DFT results

Calculations on Cs$_{2}$KCo(CN)$_{6}$ (No. 14) with r²SCAN yield an average QTAIM charge of Cs of 0.91 e, an average QTAIM charge of K of 0.89 e, an average QTAIM charge of Co of 1.01 e, an average QTAIM charge of C of 0.86 e and an average QTAIM charge of N of -1.48 e.
Calculations on spinel MnCr$_{2}$O$_{4}$ with r2SCAN+U yield an average QTAIM charge of Mn of 1.50 e, an average QTAIM charge of Cr of 1.85 e and an average QTAIM charge of O of -1.30 e.
Calculations on LaSc$_{3}$Cu$_{8}$ (No. 156) with r²SCAN yield an average QTAIM charge of La of 1.12 e, an average QTAIM charge of Sc of 1.46 e and an average QTAIM charge of Cu of -0.69 e.
With r2SCAN+U+rVV10, we obtain for Ca$_{5}$Mn$_{3}$Cl$_{16}$ (No. 8) an average QTAIM charge of Ca of 1.59 e, an average QTAIM charge of Mn of 1.46 e and an average QTAIM charge of Cl of -0.77 e.
With r²SCAN, we obtain for PdAu$_{2}$Zn$_{6}$ (No. 71) an average QTAIM charge of Pd of -0.62 e, an average QTAIM charge of Au of -0.83 e and an average QTAIM charge of Zn of 0.38 e.
With r²SCAN, we obtain for Ca$_{2}$Au$_{2}$In (No. 127) an average QTAIM charge of Ca of 1.41 e, an average QTAIM charge of Au of -1.27 e and an average QTAIM charge of In of -0.27 e.
Calculations on ordered Ta$_{0.5}$Nb$_{0.5}$Fe$_{2}$ (No. 216) with r²SCAN yield an average QTAIM charge of Ta of 0.78 e, an average QTAIM charge of Nb of 0.86 e and an average QTAIM charge of Fe of -0.41 e.
Calculations on BaSn2O3 (Pca21) with r2SCAN+rVV10 yield an average QTAIM charge of Ba of 1.60 e, an average QTAIM charge of Sn of 1.23 e and an average QTAIM charge of O of -1.35 e.